DFT results

At the PBEsol level, a neutral H interstitial (H_i) in Cr3Na3GeO8 in P2/m, No. 10 (30-atom cell) shows a computed largest gap near E_F of 0.800 eV and a computed E_LUMO − E_HOMO of 0.637 eV.

According to PBEsol, B substituting for C (next to 3 Ti and 3 Zr) in TiZrCN in R3m (1 in 8) has an electronic density of states near the Fermi level (within about 0.4 eV) of 0.327 states/eV per atom.

At the PBEsol level, Mg4S3Te in Pm, No. 6 shows a static dielectric constant κ of 8.

According to RPBE, TaNb3N4 in C2 has an E_form of -1.0 eV/atom.

At the rev-vdW-DF2 level, Sb substituting for Te (site 2 of 2) in SnSTe in P3m1 (1 in 8) shows an electronic density of states near the Fermi level (within about 0.4 eV) of 0.513 states/eV per atom.

At the PBE level, the (100) face of Zr2SrBaO6 in I-42m, No. 121 (5.9 Å film) shows a conduction band minimum below the vacuum level of 1.4 eV.

At the PBE level, fcc Ca in Fm-3m shows an electronic density of states near the Fermi level (within about 0.4 eV) of 1.175 states/eV per atom, a free-carrier plasma energy averaged over all directions of 4.225 eV and a direction-averaged ρλ of 12.12 10⁻¹⁶ Ω m².

According to HSE06, CaIrO3 in Cmcm has a maximum atom-resolved spin moment of 0.490 μ_B.

According to PBEsol, a neutral Al vacancy (site 1 of 2) in GaAl2P3 in P3m1 (24-atom cell) has a total magnetization of the cell of 1.083 μ_B and a maximum atom-resolved spin moment of 0.165 μ_B.

At the PBEsol level, the (010) face of Ge2STe in Cm, No. 8 (4.0 Å film) shows a computed energy gap of 1.0 eV.

According to LAK, Ta3ZrC4 in Pm-3m, No. 221 (remark: doubtful: it includes the strain energy of another functional's geometry) has an E_form of -0.7 eV/atom.

At the r2SCAN+D4 level, a nanosheet of bismuth sulfide in R-3m, No. 166 (1 layer) (remark: doubtful: it includes the strain energy of another functional's geometry) shows an E_form of -0.4 eV/atom.